Mg20Sb13 in C2/m was studied in r2SCAN+rVV10 (remark: the magnetic order is undecided), where its magnetization M equals 0.02 μB/atom.
Within HSEsol, F6LaNi in R-3 is found to have a magnetization M of 0.00 μB/atom.
Within r2SCAN, AlGaSb2 in Pmm2 is found to have a magnetization M of 0.00 μB/atom.
Within r2SCAN, GaNi3Sb in P-6m2 is found to have a magnetization M of 0.00 μB/atom.
Within r2SCAN, Co2ILa2Si2 in I4/mmm is found to have a magnetization M of 0.00 μB/atom.
CsGdO2 in R-3m was studied in HSE06, where its magnetization M equals 0.00 μB/atom.
AcMgFe7Sc15S32 in R3m was studied in r2SCAN, where its magnetization M equals 0.07 μB/atom.
Cl3GaNi12Te20 in C2/m was studied in r2SCAN+rVV10, where its magnetization M equals 0.00 μB/atom.
B8Hf3Pb2Zr2 in P-6m2 was studied in r2SCAN, where its magnetization M equals 0.00 μB/atom.
Within r2SCAN+rVV10, Be3Cd2SSe4 in Cmc21 is found to have a magnetization M of 0.00 μB/atom.
Within HSE06+D3, MgAl2Se2S2 in R-3m is found to have a magnetization M of 0.00 μB/atom.
Zn7Al22O40 in P1 was studied in r2SCAN, where its magnetization M equals 0.00 μB/atom.